| Formula | Case | Method | Remark | +3/+1 thermodynamic transition level with respect to the VBM of bixbyite In2O3 [eV] |
|---|---|---|---|---|
| oxygen vacancy complexed with hydrogen in the vicinity of the interface of amorphous Al2O3 with bixbyite-type In2O3(001) | 0.1 Å into the a-Al2O3 from interface 1 | HISS | one site in one model; the passivant doesn't stay bonded at the defect; the same calculation in HSE06 missed its lab check | 3.01 |